Cu2SnMoTe6 (No. 146)
functional: PBE
V/N: 28.3 A^3/atom

PtCu2Al (P2/m)
functional: EAM (force field)
remark: doubtful: it relaxed to a cell whose proportions differ from the given one's by over 8%
V/N: 13.1 A^3/atom

Pd3Fe (No. 221), at the lattice parameters of Ni3Fe
functional: LDA
magnetic moment per atom: 0.92 μB per atom
expt.: unstrained Pd3Fe (Cu3Au type, Pm-3m): saturation moment per atom = 1.1 μB (polycrystal, atomically ordered, extrapolated to 0 K, magnetisation)

ordered Sn0.5Si0.5C (No. 160)
functional: PET-OMat-S (machine-learned potential)
K0: 157 GPa

cubic caesium iodide, -1.2% (110) biaxial strain
functional: SCAN
theoretical lowest direct band-gap energy E_dir: 4.584 eV
expt.: unstrained CsI (Pm-3m): band gap = 6.2 eV

Mn3PtPdNi (No. 25)
functional: PBEsol
remark: not the ground state
mean density of states in a window of roughly ±0.2 eV centred on EF: 0.506 states/eV per atom
spin polarisation in the vicinity of the Fermi level: -39.71 %
maximum spin magnetic moment on a single atom: 3.965 μB

CSi2 (No. 156)
functional: r2SCAN
mean density of states in a window of roughly ±0.2 eV centred on EF: 0.180 states/eV per atom

Na2ScFeF7 (No. 74)
functional: PBE+U
V/N: 14.2 A^3/atom